Computed values

- wurtzite GaN (space group P63mc), As on Ga's site, charge +1, spin 1/2, about C3v symmetry, nucleus: Ga with 4 N at 1.93 to 1.94 Å, 1.93 Å from the atom with the most spin, mean of 3 alike: PBEsol on HSE06 geometries (remark: this charge is never the stable one; the isotropic part lacks core polarization) isotropic hf interaction constant a of ⁶⁹Ga -22.5 MHz, ⁶⁹Ga anisotropic hyperfine parameter b (A∥ = a + 2b) 1.69 MHz
- monoclinic gallium sesquioxide, C at the O position neighboring an O vacancy defect, charge +1, spin 1/2, on the O site with 3 Ga at a mean 1.91 Å and the O site with 4 Ga at a mean 2.01 Å, about Cs symmetry, nucleus: Ga with 4 O at 1.84 to 1.88 Å, 3.17 Å from the atom with the most spin: PBEsol on HSE06 geometries (remark: this charge is never the stable one; the isotropic part lacks core polarization) isotropic hf interaction constant a of ⁶⁹Ga -8.86 MHz, ⁶⁹Ga anisotropic hyperfine parameter b (A∥ = a + 2b) 0.59 MHz
- InGaZnO4 (space group P2/m), Ga on Zn's site next to a vacancy of Zn, Ga and Zn ordered in rows, charge 0, spin 1/2, about Cs symmetry, nucleus: Ga with 5 O at 1.88 to 2.05 Å, part of the defect, 4.85 Å from the atom with the most spin: DD-PBE0 on HSE06 geometries (remark: this charge is never the stable one; the isotropic part lacks core polarization) isotropic hf interaction constant a of ⁶⁹Ga -1.90 MHz, ⁶⁹Ga anisotropic hyperfine parameter b (A∥ = a + 2b) 0.18 MHz